ScZnAlO4 in R3m, -2.4% biaxial strain in the (0001) plane by PBEsol => strain energy E_s 12.94 meV per atom, direction-averaged in-plane stress σ_ip (positive for tension) -8.388 GPa